DFT results

According to SOGGA, the (100) face of La$_{4}$CoBi$_{2}$ in No. 139 (5.0 Å slab) (remark: doubtful: it includes the strain energy of another functional's geometry) has a surface energy of 0.8 J/m2.
At the TM level, TaIr$_{2}$Ga in No. 123 shows a density of states within about 0.4 eV of the Fermi level of 0.418 states/eV per atom.
At the HSE06 level, a neutral tellurium vacancy (site 2 of 2) in ordered CdSe$_{0.4}$Te$_{0.6}$ in No. 44 (supercell of 30 atoms) shows a mean outward shift of the defect site's first shell of neighbours of -0.106 Å and a largest shift of a host atom of 0.906 Å.
According to optB88-vdW, the (100) face of Ca$_{2}$Pt$_{2}$In in No. 15 (4.8 Å slab) has a work function of 3.3 eV.
According to PET-OMAD-S (machine-learned potential), Ba$_{4}$AuAg$_{2}$ in No. 12 has a formation energy of -0.3 eV/atom.
According to HSE06, the (110) face of Ta$_{8}$Ni in No. 139 (6.7 Å slab) has a work function of 4.9 eV.
According to HSE06, the (100) face of Au$_{3}$Ge$_{2}$ in No. 2 (19.5 Å slab) (remark: doubtful: it includes the strain energy of another functional's geometry) has a surface energy of 0.6 J/m2.
At the PBEsol level, Mg3Sc4Ru in P4/mmm shows a formation energy of -0.2 eV/atom.